First-principles data

formula  case  functional  shortest hydrogen–cobalt distance, from the molecule to the surface [angstrom]  precursor Hf height above the top non-hydrogen atom of the undisturbed layer [angstrom]  Bader net charge of the adsorbate [e]
bare Co(0001) slab  tetrakis(dimethylamido)hafnium adsorbed on a full inhibitor layer of 3-hexyne (bound by hexyne → C6H9* + ½ H2; 3.4 per nm²), less one molecule per cell,, 1.47 nm² cell  r²SCAN+rVV10  2.64  2.2  -0.01